First-principles data

cubic FeGa2 (space group Fm-3m, No. 225); DFT-HSE06 (remark: not the ground state; doubtful); near-Fermi-level density of states (DOS, window half-width ≈ 0.4 eV): 0.552 states/eV per atom; Hill-averaged shear modulus G_H: 42.53 GPa; VRH Young's modulus: 114.6 GPa; highest Γ-point phonon frequency of the simulation cell: 262.4 cm^-1; ν_H: 0.347; longitudinal sound velocity v_l (polycrystalline): 4.988 km s⁻¹
trigonal RbLiGeF6 (space group P312, No. 149); DFT-HSE06 (remark: doubtful); directionally averaged hole effective mass (harmonic mean): 8.543 mₑ
orthorhombic RuPtAl2 (space group Pmmm, No. 47); MACE-MPA-0 (machine-learned potential); Hill-averaged shear modulus G_H: 90.44 GPa; VRH Young's modulus: 238.5 GPa; ν_H: 0.318; longitudinal sound velocity v_l (polycrystalline): 5.704 km s⁻¹; polycrystalline transverse sound velocity: 2.944 km s⁻¹; elastic Debye temperature θ_D: 407.9 K
monoclinic CaAlSiN3 (space group P21, No. 4); r2SCAN+rVV10; computed energy band gap: 3.80 eV [experimental value: CaAlSiN3 (orthorhombic, Cmc21): band gap 4.91 eV]
cubic Nb3CrC4 (space group Pm-3m, No. 221), biaxially strained by -1% in the (001) plane; DFT-HSE06; average volume per atom: 10.5 Å³ per atom
tetragonal ScZn2Ga (space group P4/mmm, No. 123); DFT-PBEsol; bulk elastic modulus: 89 GPa
Sr2TeI2 (space group R-3m); rVV10; C13: 12.79 GPa; C33: 26.02 GPa; C44: 9.36 GPa; ν_H: 0.281
tetragonal NiPt5Fe2 (space group I4/mmm, No. 139); DFT-PBEsol; formation enthalpy: -0.17 eV per atom
RbLi2F3 (space group Immm); DFT-HSE06 (remark: without LO-TO splitting); maximum zone-center phonon frequency (no LO-TO splitting): 457 cm^-1
rhombohedral SrCaPt3Zn (space group R3m, No. 160), at 20 GPa; AM05; average volume per atom: 16.5 Å³ per atom
tetragonal NiGe (space group P4/nmm, No. 129), biaxially strained by -4.5% in the (110) plane; DFT (LDA); near-Fermi-level density of states (DOS, window half-width ≈ 0.2 eV): 0.361 states/eV per atom; average v_F: 5.176 10⁵ m/s
tetragonal ZrCoNiSi2 (space group I-4m2, No. 119), ε_[001] = +1%, uniaxial; DFT-PBEsol; average volume per atom: 13.3 Å³ per atom
monoclinic MgHgS2 (space group C2/m, No. 12), lattice fixed to that of MgHgSe2; WC; computed direct band gap: 1.668 eV
monoclinic BaNbP2O8 (space group C2/m, No. 12), ε_[100] = +0.75%, uniaxial; DFT-r2SCAN; distance from P to its farthest first-shell neighbor: 1.550 Å; mean ε_trans: -0.115 %
monoclinic Nb2V2CN3 (space group P2/m, No. 10); DFT-PBEsol; computed energy band gap: 0.00 eV
tetragonal LiNaAlGaS4 (space group I-4, No. 82); WC; conduction-band effective mass: 0.35 mₑ
monoclinic Mg2Hg2TeSe3 (space group Cm, No. 8); DFT-r2SCAN; formation enthalpy: -0.78 eV per atom
rhombohedral GeHfO3 (space group R3m, No. 160); PET-OMAD-S+D3(BJ) (machine-learned potential); average κ_L at 300 K: 8.008 W/m-K; lattice contribution to the thermal conductivity normal to the c axis at 300 K: 9.064 W/m-K; lattice thermal conductivity κ_L along c at 300 K: 5.897 W/m-K; lattice thermal conductivity (κ_xx + κ_yy + κ_zz)/3 at 300 K with one isotope per element: 8.098 W/m-K
monoclinic Nb10SnPb (space group C2/m, No. 12); PET-OMat-S (machine-learned potential); polycrystalline transverse sound velocity: 2.464 km s⁻¹; elastic Debye temperature θ_D: 308.9 K
monoclinic Mg4AsPN6 (space group Cm, No. 8); RS-DDH; computed direct band gap: 5.662 eV
PtSe2Br6 (space group P-1); rVV10; computed direct band gap: 1.112 eV
tetragonal Zn3S2Te (space group I-4m2, No. 119); Stillinger-Weber (force field); Hill-averaged shear modulus G_H: 29.04 GPa; VRH Young's modulus: 78.64 GPa; C11: 167.5 GPa; C12: 62.29 GPa; C13: 68.27 GPa; C33: 100.4 GPa
Tl3RbS2 (space group P-4m2), at 0.5 GPa; DFT-PBEsol; lowest zone-centre optic mode frequency (negative when imaginary): -77.58 cm^-1
tetragonal RuPt2Li (space group P4/mmm, No. 123); DFT (LDA) (remark: doubtful: it includes the strain energy of another functional's geometry); formation enthalpy: -0.18 eV per atom